MgVO2 in Fd-3m was studied in r²SCAN+U, where its max. atomic moment equals 2.19 μ_B, its μ_0M_s equals 0.00 T and its min(E_non-FM) − EFM equals -241 meV per magnetic atom.

ZnFe2F8 in P-4 was studied in r²SCAN+U, where its max. atomic moment equals 4.07 μ_B, its μ_0M_s equals 0.00 T and its min(E_non-FM) − EFM equals -72 meV per magnetic atom.

CaNi2 in I4_1/amd was studied in r²SCAN, where its max. atomic moment equals 0.43 μ_B, its μ_0M_s equals 0.14 T, its Fermi-level spin polarization magnitude equals 53 % and its min(E_non-FM) − EFM equals 5.8 meV per magnetic atom.

Within r²SCAN+U, ilmenite-type MnIrO3 is found to have a max. atomic moment of 3.95 μ_B, a μ_0M_s of 0.84 T and a min(E_non-FM) − EFM of 47.8 meV per magnetic atom.

Mg3IrO6 in R-3 was studied in r²SCAN, where its max. atomic moment equals 1.18 μ_B, its μ_0M_s equals 0.00 T and its min(E_non-FM) − EFM equals -59.9 meV per magnetic atom.

Within r²SCAN+U, ordered In0.5Ga0.5VO3 in P2_1 is found to have a max. atomic moment of 1.52 μ_B, a μ_0M_s of 0.00 T and a min(E_non-FM) − EFM of -13 meV per magnetic atom.

Within r²SCAN, Co2NbSi in P2_1/m (remark: the magnetic order is undecided) is found to have a max. atomic moment of 1.74 μ_B, a μ_0M_s of 0.47 T, a Fermi-level spin polarization magnitude of 21 % and a min(E_non-FM) − EFM of 3 meV per magnetic atom.

Ti4Si in Fmmm was studied in r²SCAN, where its max. atomic moment equals 1.01 μ_B, its μ_0M_s equals 0.02 T and its Fermi-level spin polarization magnitude equals 1 %.